Calculated properties

HSE06 predicts that Hf on Si's site next to interstitial H in alpha-quartz SiO2 in P3221 (charge 0, spin 1/2, about C1 symmetry, nucleus: O with 2 Si at 1.61 to 1.62 Å, 2.33 Å from the atom with the most spin, mean of 2 alike) (remark: this charge is never the stable one) has an isotropic part of the ¹⁷O hyperfine tensor of -16.9 MHz, an anisotropic part b of the ¹⁷O hyperfine interaction (A∥ = a_iso + 2b) of -4.83 MHz, a ¹⁷O quadrupole coupling constant of -5.33 MHz, an asymmetry parameter of the electric-field-gradient (EFG) tensor of 0.17, a local spin population from Voronoi analysis of 0.025 electrons and a s-projected spin magnetization within the atom's PAW sphere of 0.002 electrons. HSE06 gives the V_O–Al_Hf complex in m-HfO2 (charge +2, spin 1/2, on the O site with 3 Hf at a mean 2.08 Å, about C1 symmetry, nucleus: O with 1 Al at 1.86 Å and 1 Hf at 2.13 Å, with the most spin) an isotropic part of the ¹⁷O hyperfine tensor of -53.3 MHz, an anisotropic part b of the ¹⁷O hyperfine interaction (A∥ = a_iso + 2b) of -124 MHz, a ¹⁷O quadrupole coupling constant of -12.5 MHz, an asymmetry parameter of the electric-field-gradient (EFG) tensor of 0.21, a local spin population from Voronoi analysis of 0.810 electrons and a s-projected spin magnetization within the atom's PAW sphere of 0.013 electrons.